Computed values

orthorhombic TiVSi₄ (space group F222), +1% (100) biaxial strain
functional: r2SCAN meta-GGA
theoretical band gap: 0.00 eV

AuIn2 (space group Fm-3m)
functional: r2SCAN+D3(BJ)
theoretical band gap: 0.00 eV
expt.: band gap = 0 eV (a metal, no gap)

hexagonal NbMoN₂ (space group P6₃/mmc), +0.8% [0001] uniaxial strain
functional: DFT (PBE)
theoretical band gap: 0.00 eV

GeSSe, two-dimensional (2D) nanosheet
functional: r2SCAN+rVV10
theoretical band gap: 0.22 eV

tetragonal lithium sulphide (space group P4₂/mnm)
functional: r2SCAN+D3(BJ)
theoretical band gap: 3.18 eV

fluorite silicon dioxide
functional: HSE06@PBE
theoretical band gap: 3.30 eV
expt.: SiO2 (amorphous, fused silica): band gap = 8.9 eV

PtS (space group P42/mmc)
functional: GW (G0W0@PBE)
theoretical band gap: 1.21 eV
expt.: optical gap = 0.8 eV (298 K)

K2NiF4 (space group I4/mmm)
functional: PBEsol+U
theoretical band gap: 5.35 eV

trigonal ordered MoS₀.₅Se₁.₅ (space group P3̄m1), -0.8% (0001) biaxial strain
functional: DFT-LDA
theoretical band gap: 0.37 eV

HfZrSiGeTe8, sheet, +1% uniaxial strain along a shortest lattice vector
functional: revPBE
theoretical band gap: 0.83 eV

orthorhombic ordered Ga₀.₂₅Sc₀.₇₅N (space group Pmm2), at p = 8 GPa
functional: GW (G0W0@PBE)
theoretical band gap: 2.20 eV

perovskite sodium magnesium fluoride (space group Pnma)
functional: r2SCAN+rVV10
theoretical band gap: 8.05 eV

orthorhombic ordered In₀.₅Ga₀.₅P₀.₂₅Sb₀.₇₅ (space group Amm2)
functional: DFT (PBEsol)
theoretical band gap: 0.00 eV

rock-salt SrSe (space group Fm-3m)
functional: r2SCAN meta-GGA
theoretical band gap: 2.67 eV
expt.: band gap = 3.81 eV (NaCl type, single crystal, 2 K, indirect, X conduction band to Γ valence band)

Be10ZnCdO12 (space group P1)
functional: DFT (PBE)
theoretical band gap: 3.24 eV

paraelectric LN (space group R3̄c), at p = 4 GPa
functional: DFT (PBE)
theoretical band gap: 2.67 eV
expt.: LiNbO3 (R3c) at ambient pressure: band gap = 4.0 eV (approximate value)